Formula; System; Method; Remark; Result
4H-SiC (P63mc) with O on 1.56% of the C sites (7.6×10²⁰ cm⁻³); periodic array of neutral dopants, site beside 4 Si (quasi-cubic), at the undoped r2SCAN lattice, site symmetry m, no spin-orbit coupling; HSE06 on r2SCAN geometries; "not checked against measurements; another form is close in energy, and other methods may prefer it"; "energy shift on doping of the lowest component of the split conduction band minimum 0.002 eV; spectral weight of the lowest CBM-derived level 61 %; shift with doping of the next-to-lowest level of the split conduction band minimum (CBM) 0.089 eV; Bloch spectral weight of the next-to-lowest level of the split CB edge 14 %; energy change from undoped to doped crystal for the third-lowest sublevel of the conduction band minimum 0.434 eV; spectral weight of the third-lowest split conduction-band-edge level 13 %"
Ge (Fd-3m) with Mn on 1.56% of the Ge sites (6.8×10²⁰ cm⁻³); periodic array of neutral dopants, at the undoped r2SCAN lattice, no spin-orbit coupling, conduction band edge taken at L; LAK on r2SCAN geometries; "not checked against measurements; its carriers are neither clearly free nor bound"; "shift upon doping of the lowest component of the split minority-spin CBM 0.033 eV; spectral weight of the lowest level of the split conduction band edge (minority spin) 80 %; energy of the second-lowest minority-spin CBM-derived level relative to the undoped CBM 0.301 eV; spectral weight of the next-to-lowest minority-spin level formed by the splitting of the bottom of the conduction band 10 %"
GaAlAs2 (P-4m2) with S on 6.25% of the As sites (1.4×10²¹ cm⁻³); ordered alloy, periodic array of neutral dopants, at the undoped r2SCAN lattice, no spin-orbit coupling; r2SCAN; not checked against measurements; "energy shift on doping of the lowest component of the split conduction band minimum -0.216 eV; spectral weight of the lowest CBM-derived level 47 %; shift with doping of the next-to-lowest level of the split conduction band minimum (CBM) -0.066 eV; Bloch spectral weight of the next-to-lowest level of the split CB edge 49 %"
Mo-doped cubic SrTiO3 (Pm-3m) with 6.25% of the Ti sites substituted (1.0×10²¹ cm⁻³); periodic array of neutral dopants, at the undoped r2SCAN lattice, site symmetry m-3m, no spin-orbit coupling; r2SCAN; "not checked against measurements; another form is close in energy, and other methods may prefer it; its carriers are neither clearly free nor bound; the conduction band edge is ill-defined"; "change in energy on doping of the lowest component of the split majority-spin conduction band edge -0.499 eV; spectral weight of the lowest level arising from conduction-band-edge splitting in the majority-spin channel 49 %; ΔE on doping (2nd-lowest sublevel of the split CB edge, majority spin) 0.101 eV; spectral weight of the second-lowest level into which the conduction band edge splits, majority spin 42 %; ΔE on doping of the third-lowest level into which the CB edge splits, majority spin 0.799 eV; SW of the third-lowest conduction-band-edge sublevel, majority spin 9 %"